compound  space group  case  theory  average DOS within approximately ±0.2 eV of the Fermi level [states/eV per atom]  Fermi-surface average of v<sub>F</sub> [10⁵ m/s]
Sc2RuAl  P4/mmm  at 1.5 GPa  DFT (r2SCAN)  0.389  5.180